| Formula | Case | Method | Remark | O 1s binding energy shift with respect to the same atom without the defect [eV] |
|---|---|---|---|---|
| GaN(0001) with an overlayer of Al2O3 | O atom (bonded to 1 H at 0.99 Å and 2 Al at 1.86 to 1.87 Å; bonded to the added H; 1.3 Å into the amorphous Al2O3 from the interface at the N face (000-1) of GaN) at interstitial H (charge +1; 2.1 Å into the amorphous Al2O3 from the interface at the N face (000-1) of GaN) in a stack | HSE06 ΔSCF | atoms' shifts narrowly missed their lab check; one small model of the interface; the glass has partly ordered; includes a wider rearrangement of the stack | 2.08 |